Simulation summary

According to harmonic transition-state theory on r2SCAN+rVV10//rev-vdW-DF2, the reaction Rh(EtCp)(chd)* → Rh(cyclo[C(CHCH3)CHCHCHCH])(chd)* + H* on Rh(111) precovered with 7.6 O per nm² (1.57 nm² cell, chd: 1,3-cyclohexadiene) (remark: the same calculation in rev-vdW-DF2 missed its lab check on clean surfaces' barriers; the layer has a lower arrangement that the search missed; the barrier may be too high, as the path starts above the reactants' lowest state; counts from the reactant's rearranged layer; the top may be too high, as its layer is in a higher form than the reactant's; the search may have missed a lower arrangement of the layer; any barrier to entering the layer is left out; the slab's lower magnetic state isn't used; may be too fast, as any rise to the separated fragments isn't counted) has a log10 of the reaction probability per collision from the gas (300 °C, if the layer doesn't block it) of 0.0. At the harmonic transition-state theory on rev-vdW-DF2 level, the reaction HCOOH* → HCOO* + H* on Ru(10-15) precovered with 8.9 O per nm² (1.35 nm² cell) (remark: this method missed its lab check on clean surfaces' barriers; the layer rearranges into a higher form than its reference, and a lower one may exist; the search may have missed a lower arrangement of the layer; any barrier to entering the layer is left out) shows a log10 of the reaction probability per collision from the gas (300 °C, if the layer doesn't block it) of -2.1. According to harmonic transition-state theory on rev-vdW-DF2, the reaction MoOCl4* → MoCl4* + O* on Mo(321) precovered with 16.2 B per nm² (1.11 nm² cell) (remark: this method missed its lab check on clean surfaces' barriers; the search may have missed a lower arrangement of the layer; the barrier may be far too high, as the top wasn't joined to the reactant; no saddle, as the path falls straight to the products; may be too fast, as any rise to the separated fragments isn't counted) has a log10 of the reaction probability per collision from the gas (300 °C) of 0.0.